Simulation summary

formula, space group, functional, computed E_g^dir [eV]
palladium iridium sulfide (Pd₂Ir₂S₅), Pc, r2SCAN+rVV10, 0.19